Computed values

Compound & Case & Method & Remark & Energy relative to the polar Pca21 phase [meV per formula unit] \\
\hline
Ge-doped monoclinic Hf$_{0.75}$Zr$_{0.25}$O$_2$ (P21/c) with 3.12% of cation sites substituted & 0 GPa, Hf$_{23}$Zr$_8$GeO$_{64}$ quasirandom supercell, single configuration & DFT-LDA & not checked against measurements & -45.2 \\
antipolar Pbca-ZrO$_2$ with 6.25% of the host cations replaced by calcium and 6.25% by tungsten & 0 GPa, Zr$_{28}$Ca$_2$W$_2$O$_{64}$ quasirandom supercell, single configuration & DFT (PBEsol) & not checked against measurements & -10.2 \\
antipolar orthorhombic HfO$_2$ (Pbca) with 6.25% of the cations replaced by La and 3.12% of the anions by H & 0 GPa, Hf$_{30}$La$_2$O$_{62}$H$_2$ quasirandom supercell, single configuration & DFT-LDA & not checked against measurements & -11.7 \\
vacancy-compensated Al-doped Hf$_{0.75}$Zr$_{0.25}$O$_2$ in the antipolar Pbca structure, 6.25% Al on cation sites, 1.56% V_O on O sites & 0 GPa, Hf$_{23}$Zr$_7$Al$_2$O$_{63}$ quasirandom supercell, single configuration & DFT (PBEsol) & not checked against measurements & -1.8 \\
antipolar orthorhombic HfO$_2$ (space group Pbca) with substitutional lanthanum at 6.25% of cation sites, charge-compensating vacancies at 1.56% of O sites and uncompensated vacancies at another 1.56% of O sites & 0 GPa, Hf$_{30}$La$_2$O$_{62}$ quasirandom supercell, single configuration & r2SCAN meta-GGA & not checked against measurements & -9.3 \\
antipolar Pbca-HfO$_2$ with 3.12% of the host cations replaced by scandium and 3.12% by vanadium & 0 GPa, Hf$_{30}$ScVO$_{64}$ quasirandom supercell, single configuration & r2SCAN+rVV10 & not checked against measurements & -14.4 \\
tetragonal P42/nmc Hf$_{0.5}$Zr$_{0.5}$O$_2$ with Mg and Ta substituting 3.12% and 6.25% of the cations, respectively & 0 GPa, Zr$_{15}$Hf$_{14}$Ta$_2$MgO$_{64}$ quasirandom supercell, single configuration & DFT-LDA & the same calculation in r2SCAN+rVV10 missed its lab check; the tetragonal cell is distorted, and is tetragonal only on average & 38.8 \\
tetragonal (P42/nmc) Hf0.5Zr0.5O2 with Ge on 3.12% of the cation sites and Ce on 3.12% of the cation sites & stress-free, one quasi-random Hf15Zr15GeCeO64 cell & HSE06 on r2SCAN+rVV10 geometries & the same calculation in r2SCAN+rVV10 missed its lab check & 14.7 \\
Al,Cl-codoped t-ZrO$_2$ (P42/nmc) with 6.25% Al on the cation sublattice and 3.12% Cl on the anion sublattice & 0 GPa, Zr$_{30}$Al$_2$O$_{62}$Cl$_2$ quasirandom supercell, single configuration & r2SCAN+rVV10 & this method missed its lab check & 1.9 \\
antipolar Pbca-Hf$_{0.5}$Zr$_{0.5}$O$_2$ with 3.12% of the host cations replaced by lanthanum and 3.12% by phosphorus & 0 GPa, Hf$_{15}$Zr$_{15}$LaPO$_{64}$ quasirandom supercell, single configuration & DFT-LDA & not checked against measurements & 7.1 \\
non-polar orthorhombic (Pbcn) HfO2 with La on 12.5% of the cation sites and compensating vacancies on 3.12% of the O sites, with the dopants filling adjacent cation planes in turn, normal to the polar phase's b axis & unstrained Hf$_{28}$La$_4$O$_{62}$ supercell & DFT (PBEsol) & not checked against measurements & 58.6 \\
Al,Cl-codoped t-ZrO$_2$ (P42/nmc) with 3.12% Al on the cation sublattice and 1.56% Cl on the anion sublattice & 0 GPa, Zr$_{31}$AlO$_{63}$Cl quasirandom supercell, single configuration & r2SCAN+rVV10 & this method missed its lab check & 19.0 \\
antipolar orthorhombic (Pbca) HfO2 with Al on 3.12% of the cation sites and H on 1.56% of the anion sites & stress-free, one quasi-random Hf31AlO63H cell & HSE06 on r2SCAN+rVV10 geometries & not checked against measurements & -4.4 \\
monoclinic (P21/c) HfO2 with Sr on 3.12% of the cation sites and Ta on 6.25% of the cation sites & stress-free, one quasi-random Hf29Ta2SrO64 cell & DFT (PBEsol) & not checked against measurements & -54.5 \\
monoclinic (P21/c) ZrO$_2$ supercell with 6.25 Al atoms per 100 cation sites and 1.56 compensating vacancies per 100 O sites, with the dopants filling consecutive cation planes stacked along [001] of the polar phase & unstrained Zr$_{30}$Al$_2$O$_{63}$ supercell & HSE06 on r2SCAN+rVV10 geometries & not checked against measurements & -53.9 \\
tetragonal P42/nmc HfO$_2$ with K substituting 6.25% of the cation sites and charge-compensating vacancies on 4.69% of the O sites & 0 GPa, Hf$_{30}$K$_2$O$_{61}$ quasirandom supercell, single configuration & DFT-LDA & the same calculation in r2SCAN+rVV10 missed its lab check; the polar phase is strongly distorted; the tetragonal cell is distorted, and is tetragonal only on average & -59.6 \\
antipolar orthorhombic Hf$_{0.5}$Zr$_{0.5}$O$_2$ (space group Pbca) with substitutional magnesium at 3.12% of cation sites, charge-compensating vacancies at 1.56% of O sites and uncompensated vacancies at another 1.56% of O sites & 0 GPa, Zr$_{16}$Hf$_{15}$MgO$_{62}$ quasirandom supercell, single configuration & DFT-LDA & not checked against measurements & -9.6 \\
tetragonal P42/nmc ZrO$_2$ with Mg and Nb substituting 6.25% and 12.5% of the cations, respectively & 0 GPa, Zr$_{26}$Nb$_4$Mg$_2$O$_{64}$ quasirandom supercell, single configuration & DFT (PBEsol) & the same calculation in r2SCAN+rVV10 missed its lab check & 22.1 \\
antipolar orthorhombic (Pbca) ZrO2 with Ca on 3.12% of the cation sites and W on 3.12% of the cation sites & stress-free, one quasi-random Zr30CaWO64 cell & DFT (PBEsol) & not checked against measurements & -12.2 \\
antipolar orthorhombic (Pbca) ZrO2 with C on 1.56% of the anion sites and compensating vacancies on 1.56% of the O sites & stress-free, Zr32CO62 cell & DFT (PBEsol) & not checked against measurements & -8.9 \\
tetragonal P42/nmc HfO$_2$ with Y and P substituting 3.12% and 3.12% of the cations, respectively & 0 GPa, Hf$_{30}$YPO$_{64}$ quasirandom supercell, single configuration & DFT-LDA & the same calculation in r2SCAN+rVV10 missed its lab check & -20.4 \\
tetragonal P42/nmc Hf$_{0.75}$Zr$_{0.25}$O$_2$ with Gd substituting 6.25% of the cation sites and charge-compensating vacancies on 1.56% of the O sites & 0 GPa, Hf$_{23}$Zr$_7$Gd$_2$O$_{63}$ quasirandom supercell, single configuration & r2SCAN meta-GGA & the same calculation in r2SCAN+rVV10 missed its lab check & 35.0 \\
antipolar Pbca-Hf$_{0.5}$Zr$_{0.5}$O$_2$ with 9.38% of the host cations replaced by scandium and 9.38% by phosphorus & 0 GPa, Hf$_{13}$Zr$_{13}$Sc$_3$P$_3$O$_{64}$ quasirandom supercell, single configuration & DFT-LDA & not checked against measurements & 47.4 \\
tetragonal P42/nmc Hf$_{0.5}$Zr$_{0.5}$O$_2$ with Cr substituting 18.8% of the cation sites and charge-compensating vacancies on 4.69% of the O sites & 0 GPa, Hf$_{13}$Zr$_{13}$Cr$_6$O$_{61}$ quasirandom supercell, single configuration & DFT-LDA & the same calculation in r2SCAN+rVV10 missed its lab check; the tetragonal cell is distorted, and is tetragonal only on average; an electronic state is unsure & -2.8 \\